tetragonal Ba₂FeO₄ (space group I4/mmm) was studied in HSE06 hybrid DFT, where its maximum absolute site-projected moment within Fe spheres equals 3.52 μB.

triclinic LiCo(PO₄)F (space group P1̄) was studied in HSE06 hybrid DFT, where its maximum absolute site-projected moment within Co spheres equals 3.15 μB and its maximum absolute site-projected moment within O spheres equals 0.13 μB.

cubic Ba₂InHfO₆ (space group Fm3̄m) was studied in HSE06 hybrid DFT, where its maximum absolute site-projected moment within O spheres equals 0.18 μB.

maricite-type NaCoPO₄ was studied in HSE06 hybrid DFT, where its maximum absolute site-projected moment within Co spheres equals 2.61 μB.

trigonal Tl₃SrMn₂Cl₉ (space group P3̄m1) was studied in HSE06 hybrid DFT, where its maximum absolute site-projected moment within Mn spheres equals 4.43 μB.

Within HSE06 hybrid DFT, trigonal CeNiCl₆ (space group P3̄1m) is found to have a maximum absolute site-projected moment within Ni spheres of 1.68 μB.

Within HSE06 hybrid DFT, monoclinic Cs₂K₃IrO₆ (space group C2/m) is found to have a maximum absolute site-projected moment within Ir spheres of 0.79 μB and a maximum absolute site-projected moment within O spheres of 0.23 μB.

rhombohedral Li₂MgMnF₆ (space group R3) was studied in HSE06 hybrid DFT, where its maximum absolute site-projected moment within Mn spheres equals 4.24 μB.

Within HSE06 hybrid DFT, triclinic KCo(CO₃)(PO₄) (space group P1̄) is found to have a maximum absolute site-projected moment within Co spheres of 1.13 μB.

rhombohedral La₂CoGeO₆ (space group R3̄) was studied in HSE06 hybrid DFT, where its maximum absolute site-projected moment within Co spheres equals 2.61 μB.

Within HSE06 hybrid DFT, Cu(NH3)5F2·NH3 (space group P21) is found to have a maximum absolute site-projected moment within Cu spheres of 0.71 μB.

Within HSE06 hybrid DFT, rhombohedral Li₃Fe₂(PO₄)₃ (space group R3̄) is found to have a maximum absolute site-projected moment within Fe spheres of 4.11 μB.

Within HSE06 hybrid DFT, orthorhombic MoF₅ (space group Pbcm) is found to have a maximum absolute site-projected moment within Mo spheres of 0.48 μB.

Within HSE06 hybrid DFT, orthorhombic Cs₃F₅ (space group Fdd2) is found to have a maximum absolute site-projected moment within F spheres of 0.50 μB.

Within HSE06 hybrid DFT, triclinic K₂Mn(SeO₄)₂·2H₂O (space group P1̄) is found to have a maximum absolute site-projected moment within Mn spheres of 4.28 μB.

C4H8Br2CuN2O4 (space group C2/c) was studied in HSE06 hybrid DFT, where its maximum absolute site-projected moment within Cu spheres equals 0.70 μB.

orthorhombic MnWO₃F₂ (space group Cmcm) was studied in HSE06 hybrid DFT, where its maximum absolute site-projected moment within Mn spheres equals 4.18 μB.

Within HSE06 hybrid DFT, triclinic Sr₆MgW₄O₁₈ (space group P1) is found to have a maximum absolute site-projected moment within W spheres of 0.35 μB.

Within HSE06 hybrid DFT, Rb2NpO5 (space group P4/mmm) is found to have a maximum absolute site-projected moment within O spheres of 0.32 μB.

Within HSE06 hybrid DFT, monoclinic Ba₃BiO₆ (space group P2₁/c) is found to have a maximum absolute site-projected moment within O spheres of 0.26 μB.

Within HSE06 hybrid DFT, orthorhombic BaCoO₂Br (space group Cmcm) is found to have a maximum absolute site-projected moment within Co spheres of 1.73 μB.

triclinic C₁₆H₃₈Cl₂CuN₆O₈ (space group P1̄) was studied in HSE06 hybrid DFT, where its maximum absolute site-projected moment within Cu spheres equals 0.66 μB.

Within HSE06 hybrid DFT, orthorhombic Pr₃MoO₇ (space group P2₁2₁2₁) (remark: 4f moments left out) is found to have a maximum absolute site-projected moment within Mo spheres of 0.47 μB.

Within HSE06 hybrid DFT, Ca3LaMn2Ir2O12 (space group P1) is found to have a maximum absolute site-projected moment within Mn spheres of 3.33 μB, a maximum absolute site-projected moment within Ir spheres of 0.80 μB and a maximum absolute site-projected moment within O spheres of 0.15 μB.